DFT results

| crystal | symmetry | method | result |
|---|---|---|---|
| GaInCuAgTe4 | I-4 | r²SCAN+rVV10 | average Bader charge of Ag 0.12 e; average Bader charge of Cu 0.22 e; average Bader charge of In 0.81 e; average Bader charge of Ga 0.69 e; average Bader charge of Te -0.46 e |
| ZnCu2F8 | P4/mcc | r2SCAN | electric field gradient Vzz at Zn 0.69 ×10²¹ V/m²; (Vxx − Vyy)/Vzz at the Zn site 0.00; absolute value of the nuclear quadrupole coupling constant of zinc 2.02 MHz; highest nuclear quadrupole resonance frequency of zinc 0.607 MHz; electric field gradient Vzz at Cu -24.1 ×10²¹ V/m²; (Vxx − Vyy)/Vzz at the Cu site 0.04 |
| Ga2PtCa5 | I4/mcm | r2SCAN | E_form -0.53 eV/atom |
| MoFeSr3O7 | I4mm | r²SCAN+U | magnetic moment 0.00 μ_B/atom |
| Ga3MgSc | Cmcm | r2SCAN | average QTAIM atomic volume of Sc 12.3 Å^3; average QTAIM atomic volume of Mg 6.8 Å^3; average QTAIM atomic volume of Ga 23.7 Å^3 |
| VCuTl2Cl6 | P-3m1 | HSE06 | maximum absolute local magnetic moment on V (atomic-sphere integration) 1.77 μ_B |
| C2H10ClN2O2P | P21 | HSE06 | calculated VBM–CBM gap 6.91 eV |
| Cu12Rh5Sr2 | R-3m | r2SCAN | average Bader charge of Sr 1.37 e; average Bader charge of Rh -0.39 e; average Bader charge of Cu -0.07 e |